Computed values

We ran HSE06 hybrid DFT on NpPuO₄ (space group R3̄m) and found that its calculated smallest valence-to-conduction band separation at the same k-point is 2.88 eV.
We ran HSE06 hybrid DFT on Ag₂GaBS₄ (space group I4̄) and found that its calculated smallest valence-to-conduction band separation at the same k-point is 2.95 eV and its calculated fundamental gap including spin–orbit effects is 2.80 eV.
When Ra3CdTa2O9 (space group P-3m1) is calculated with HSE06 hybrid DFT, the calculated smallest valence-to-conduction band separation at the same k-point is 5.25 eV, the calculated fundamental gap including spin–orbit effects is 4.98 eV and the calculated lowest direct bandgap including spin-orbit interaction is 5.05 eV.
When C₂₈H₃₇N₃O₉ (space group P1) is calculated with r²SCAN+rVV10, the calculated smallest valence-to-conduction band separation at the same k-point is 2.20 eV.